DFT results

The (10-11) surface of Ag2Cu3 (R-3m) (9.4 Å film) was studied in DFT (r2SCAN), where its average nearest-neighbor distance equals 2.525 Å, its vertical distance between the film's topmost and bottommost nuclei equals 8.376 Å and its separation of the closest pair of atoms equals 2.426 Å.
Hf4NbC2N3 (C2/m) was studied in DFT-PBEsol, where its density of states within about 0.4 eV of the Fermi energy equals 0.282 states/eV per atom.
The (010) surface of ordered Rb₀.₅K₀.₅Au (Amm2) (4.7-Å-thick slab) was studied in DFT (r2SCAN), where its ionization potential equals 1.86 eV.
Within DFT (LDA), Ag_Pt in ScRh₂PtB (P2/m) (1/6 substitution) (remark: doubtful: it includes the strain energy of another functional's geometry) is found to have an energy of substitution of 1.97 eV.
Nb₃Ru (Fm3̄m) was studied in DFT (r2SCAN), where its density of states within about 0.4 eV of the Fermi energy equals 0.597 states/eV per atom.
CsTe₄ (P2₁/c) was studied in DFT (r2SCAN), where its unit-cell parameter a equals 8.037 Å, its cell length b equals 7.361 Å and its unit-cell edge length c equals 14.42 Å.
S substituting for O in MgAl2O4 spinel (Fd-3m) (1 in 32) was studied in DFT (r2SCAN), where its unit-cell parameter a equals 8.145 Å, its mean dopant–neighbour distance over the 4 closest atoms equals 2.262 Å and its ΔV_atom/V_atom equals 2.256 %.
Within OFR2, MgWRh₆ (P4/mmm) is found to have a density of states within about 0.4 eV of the Fermi energy of 0.849 states/eV per atom.